1. low quartz (silicon(IV) oxide), Zr atom occupying a Si lattice site adjacent to a B atom occupying a Si lattice site (Zr_Si–B_Si), spin-1/2 center with charge 0 and roughly C1 symmetry: HSE06 integrated spin density summed over all B sites -0.01 electrons, integrated spin density summed over all O sites 1.01 electrons, integrated spin density summed over all Si sites 0.00 electrons, integrated spin density summed over all Zr sites 0.00 electrons
2. Ba,W-codoped polar orthorhombic HfO₂ (Pca2₁) with 3.12% Ba and 3.12% W on the cation sites, zero external stress, single Hf₃₀BaWO₆₄ SQS cell, concerted ferroelectric switching via tetragonal geometry: r2SCAN+rVV10 (remark: the tetragonal structure is distorted) mean distance moved by the anions relative to the cations 0.569 Å, average dynamical charge per anion along the switching path -1.94 e
3. homogeneous gas-phase protolytic reaction between Si(CH₃)₃(OCH₃) and CH₃OH producing Si(CH₃)₂(OCH₃)₂ and CH₄: PW6B95-D3(BJ)//ωB97X-D3(BJ) ΔH_rxn at 298 K -120.9 kJ/mol
4. freestanding Hf₀.₅Zr₀.₅O₂ membrane with (001) faces and 6 cation layers, derived from the polar oIII polymorph (Pca2_1), polar axis c, Hf and Zr in alternate planes, 1×2 cell, with 2 × (OH⁻ added on the positive face and H⁺ added on the negative face), doped with 1 Y for Hf and 1 interstitial H per 53 Å² cell, dopants in the outermost cation layer at the polarization's positive face: LDA on r2SCAN+rVV10 geometries (remark: not checked against measurements; includes a lasting rearrangement of the host) incorporation energy of Y from bixbyite Y₂O₃ and H₂O, with monoclinic HfO₂ as by-product -1.390 eV per Y